SrMnSi in P4/nmm was studied in DFT-r2SCAN, where its net magnetic moment equals 0.77 μB/atom.